Calculated properties

Hf3Nb3Al6C10 (P3m1, trigonal), at p = 10 GPa / r²SCAN / N(E) within ~0.4 eV of E_F: 0.196 states/eV per atom
Mn3PtO (P-4m2, tetragonal), [110] axis strained uniaxially by +1.6% / r²SCAN / N(E) within ~0.4 eV of E_F: 0.393 states/eV per atom / largest local spin magnetic moment μ_spin: 4.093 μB / E(ε) − E(0): 1.722 meV/atom / stress along the uniaxial loading direction (positive for tension): 2.560 GPa
SbB7N8 (Amm2, orthorhombic) / GGA-PBEsol (remark: doubtful) / N(E) within ~0.4 eV of E_F: 0.185 states/eV per atom
Ag11CuSn4 (Pmm2, orthorhombic), (001) biaxial strain, ε = -1.2% / GGA-PBE (remark: doubtful: the k-mesh, or the interpolation on it, may be too coarse) / N(E) within ~0.4 eV of E_F: 0.263 states/eV per atom
PdBrI (R3m, rhombohedral), fixed NiBrI cell / GGA-PBE / N(E) within ~0.4 eV of E_F: 1.152 states/eV per atom
GeSi3C3Sn (Pm), +0.75% uniaxial strain along [001] / LDA / N(E) within ~0.4 eV of E_F: 0.100 states/eV per atom / E(ε) − E(0): 0.654 meV/atom / stress along the uniaxial loading direction (positive for tension): 2.040 GPa
Ca2Cu (Pnma, orthorhombic), [100] axis strained uniaxially by +2.4% / PBE+D3(BJ) / N(E) within ~0.4 eV of E_F: 0.785 states/eV per atom / E(ε) − E(0): 1.773 meV/atom / stress along the uniaxial loading direction (positive for tension): 0.623 GPa
Tl5Bi3 (I4/mcm, tetragonal), [100] axis strained uniaxially by -0.75% / LDA / N(E) within ~0.4 eV of E_F: 0.518 states/eV per atom / E(ε) − E(0): 0.113 meV/atom / stress along the uniaxial loading direction (positive for tension): -0.148 GPa
TaMoPt4Si6 (Pm, monoclinic), [001] axis strained uniaxially by -0.8% / GGA-PBE / N(E) within ~0.4 eV of E_F: 0.226 states/eV per atom / E(ε) − E(0): 0.755 meV/atom / stress along the uniaxial loading direction (positive for tension): -1.976 GPa
fcc Ni, opposite spins on successive (001) layers / GGA-PBEsol (remark: doubtful) / N(E) within ~0.4 eV of E_F: 2.127 states/eV per atom
HfTaTiVSi8 (Cm, monoclinic), [010] axis strained uniaxially by -1% / GGA-PBEsol / N(E) within ~0.4 eV of E_F: 0.446 states/eV per atom / E(ε) − E(0): 0.986 meV/atom / stress along the uniaxial loading direction (positive for tension): -2.048 GPa
Ti2TaCo6Pt3 (Pmm2, orthorhombic) / LDA / N(E) within ~0.4 eV of E_F: 0.903 states/eV per atom